Compound	Space group	System	Theory	Isomer shift range δ<sub>max</sub> − δ<sub>min</sub> over the ¹²¹Sb sites [mm/s]	¹²¹Sb quadrupole coupling constant [mm/s]
Ag<sub>6</sub>Mg<sub>2</sub>Sb	P4<sub>2</sub>/mnm, tetragonal	element: Sb	r2SCAN	0.00	8.36